DFT results

Rb2NpCl2F4 (C2/m, No. 12) | r2SCAN+rVV10 shifted to the HSE06 gap | n(0) 1.52 | high-frequency relative permittivity 2.31 | refractive index at 589 nm 1.53 | birefringence Δn at long wavelengths 0.057 | optical anisotropy Δn (589 nm) 0.062 | Abbe coefficient 64
TlBa2MnCl8 (P-1) | r2SCAN+U+rVV10 shifted to the HSE06 gap | n(0) 1.95 | high-frequency relative permittivity 3.81 | refractive index at 589 nm 2.05 | birefringence Δn at long wavelengths 0.213 | optical anisotropy Δn (589 nm) 0.296 | optical absorption edge at 1 μm⁻¹ (direct transitions only) 1.85 eV
ErPtSb (F-43m) | r2SCAN shifted to the HSE06 gap (remark: 4f levels left out) | n(0) 4.04 | high-frequency relative permittivity 16.3 | refractive index at 589 nm 4.72 | optical absorption edge at 1 μm⁻¹ (direct transitions only) 0.71 eV | theoretical absorption threshold measured from the band-gap energy 0.05 eV | optical absorption edge at 10 μm⁻¹ (direct transitions only) 1.50 eV
CeMg2H7 (P41212) | r2SCAN shifted to the HSE06 gap | n(0) 2.10 | high-frequency relative permittivity 4.40 | refractive index at 589 nm 2.16 | birefringence Δn at long wavelengths 0.027 | optical anisotropy Δn (589 nm) 0.033 | Abbe coefficient 23